Computed values

Ru(dmpd)2 adsorbed on Ru(10-11), dmpd: 2,4-dimethylpentadienyl / optB88-vdW//rev-vdW-DF2 (remark: the same calculation in rev-vdW-DF2 missed its lab check on binding energies) / Gibbs adsorption energy within the harmonic approximation at 200 °C and 10 Pa: 0.00 eV / Gibbs adsorption energy within the harmonic approximation at 300 °C and 10 Pa: 0.28 eV / Gibbs adsorption energy within the harmonic approximation at 400 °C and 10 Pa: 0.55 eV
Al(CH3CH(CH2)CH3)2(CH2CHCH2) adsorbed on Al/Ni-terminated NiAl(110) / r2SCAN+rVV10//rev-vdW-DF2 (remark: the same calculation in rev-vdW-DF2 missed its lab check on binding energies; some starts fell apart, so it may be short-lived) / Gibbs adsorption energy within the harmonic approximation at 200 °C and 10 Pa: -0.37 eV / Gibbs adsorption energy within the harmonic approximation at 300 °C and 10 Pa: -0.06 eV / Gibbs adsorption energy within the harmonic approximation at 400 °C and 10 Pa: 0.24 eV
CH3C(CH2)CH3 adsorbed on the Al/Rh-terminated RhAl(110) surface / r2SCAN+rVV10//rev-vdW-DF2 (remark: the same calculation in rev-vdW-DF2 missed its lab check on binding energies) / Gibbs adsorption energy within the harmonic approximation at 200 °C and 10 Pa: 0.21 eV / Gibbs adsorption energy within the harmonic approximation at 300 °C and 10 Pa: 0.47 eV / Gibbs adsorption energy within the harmonic approximation at 400 °C and 10 Pa: 0.73 eV
SiH3I on the Si-terminated C49-TiSi2(021) surface (a < c < b) / optB88-vdW//rev-vdW-DF2 (remark: the same calculation in rev-vdW-DF2 missed its lab check on binding energies; some starts fell apart, so it may be short-lived) / Gibbs adsorption energy within the harmonic approximation at 200 °C and 10 Pa: 0.84 eV / Gibbs adsorption energy within the harmonic approximation at 300 °C and 10 Pa: 1.08 eV / Gibbs adsorption energy within the harmonic approximation at 400 °C and 10 Pa: 1.32 eV